Computed values

## Mg8Ag2In (#44), (010) surface, 7.1 Å thick layer
v2-sregTM results
D(E) averaged from about 0.2 eV below to about 0.2 eV above EF: 0.344 states/eV per atom

## YGaF6 (#225)
BLYP results
remark: doubtful
hole eff. mass (directional harmonic avg.): 3.663 m₀